Within DFT (r2SCAN), the magnesium tantalum nitride Mg5Ta3N8 (R-3m) is found to have a volume-normalised absorption cross-section of a small spherical particle in water over 400–700 nm of 4.2 μm²/μm³ and a volume-normalised absorption cross-section of a small spherical particle in water over 700–1350 nm of 13 μm²/μm³.

SrMgZn intermetallic (P4/nmm) was studied in DFT (r2SCAN), where its volume-normalised absorption cross-section of a small spherical particle in water over 400–700 nm equals 34 μm²/μm³ and its volume-normalised absorption cross-section of a small spherical particle in water over 700–1350 nm equals 3.9 μm²/μm³.

Within r²SCAN+rVV10, In2Bi intermetallic (I4/mmm) is found to have a volume-normalised absorption cross-section of a small spherical particle in water over 400–700 nm of 8.0 μm²/μm³ and a volume-normalised absorption cross-section of a small spherical particle in water over 700–1350 nm of 1.8 μm²/μm³.

MnPd4Pt4 (I4/mmm) was studied in DFT (r2SCAN), where its volume-normalised absorption cross-section of a small spherical particle in water over 400–700 nm equals 14 μm²/μm³ and its volume-normalised absorption cross-section of a small spherical particle in water over 700–1350 nm equals 3.3 μm²/μm³.

the scandium zirconium phosphide ScZr2P3 (Pnma) was studied in DFT (r2SCAN), where its volume-normalised absorption cross-section of a small spherical particle in water over 400–700 nm equals 16 μm²/μm³ and its volume-normalised absorption cross-section of a small spherical particle in water over 700–1350 nm equals 13 μm²/μm³.

Within DFT (r2SCAN), Ca2Ag2In (C2/c) is found to have a volume-normalised absorption cross-section of a small spherical particle in water over 400–700 nm of 35 μm²/μm³ and a volume-normalised absorption cross-section of a small spherical particle in water over 700–1350 nm of 4.6 μm²/μm³.

Within DFT (r2SCAN), the lanthanum silver aluminum germanide La2AgAl3Ge4 (P-4m2) is found to have a volume-normalised absorption cross-section of a small spherical particle in water over 400–700 nm of 12 μm²/μm³ and a volume-normalised absorption cross-section of a small spherical particle in water over 700–1350 nm of 4.0 μm²/μm³.

Within DFT (r2SCAN), Sr3Ag4Sn4 (Immm) is found to have a volume-normalised absorption cross-section of a small spherical particle in water over 400–700 nm of 21 μm²/μm³ and a volume-normalised absorption cross-section of a small spherical particle in water over 700–1350 nm of 11 μm²/μm³.

Within DFT (r2SCAN), Sc2Mn3Ni (P63/mmc) is found to have a volume-normalised absorption cross-section of a small spherical particle in water over 400–700 nm of 16 μm²/μm³ and a volume-normalised absorption cross-section of a small spherical particle in water over 700–1350 nm of 4.6 μm²/μm³.

Within DFT (r2SCAN), Pd3In intermetallic (Pmmn) is found to have a volume-normalised absorption cross-section of a small spherical particle in water over 400–700 nm of 21 μm²/μm³ and a volume-normalised absorption cross-section of a small spherical particle in water over 700–1350 nm of 5.1 μm²/μm³.

the lanthanum rhodium arsenide LaRh3As (I4mm) was studied in DFT (r2SCAN), where its volume-normalised absorption cross-section of a small spherical particle in water over 400–700 nm equals 14 μm²/μm³ and its volume-normalised absorption cross-section of a small spherical particle in water over 700–1350 nm equals 4.2 μm²/μm³.

the zirconium zinc gallium nitride Zr4ZnGaN2 (P-6m2) was studied in DFT (r2SCAN), where its volume-normalised absorption cross-section of a small spherical particle in water over 400–700 nm equals 16 μm²/μm³ and its volume-normalised absorption cross-section of a small spherical particle in water over 700–1350 nm equals 4.8 μm²/μm³.

the zirconium iridium silicide Zr2IrSi (Amm2) was studied in DFT (r2SCAN), where its volume-normalised absorption cross-section of a small spherical particle in water over 400–700 nm equals 14 μm²/μm³ and its volume-normalised absorption cross-section of a small spherical particle in water over 700–1350 nm equals 3.6 μm²/μm³.

Within DFT (r2SCAN), W4B3 (C2/m) is found to have a volume-normalised absorption cross-section of a small spherical particle in water over 400–700 nm of 17 μm²/μm³ and a volume-normalised absorption cross-section of a small spherical particle in water over 700–1350 nm of 3.8 μm²/μm³.

Within DFT (r2SCAN), LaRh2Bi intermetallic (R-3m) is found to have a volume-normalised absorption cross-section of a small spherical particle in water over 400–700 nm of 16 μm²/μm³ and a volume-normalised absorption cross-section of a small spherical particle in water over 700–1350 nm of 7.2 μm²/μm³.

SrLa4Au5 intermetallic (P4/mmm) was studied in DFT (r2SCAN), where its volume-normalised absorption cross-section of a small spherical particle in water over 400–700 nm equals 36 μm²/μm³ and its volume-normalised absorption cross-section of a small spherical particle in water over 700–1350 nm equals 7.1 μm²/μm³.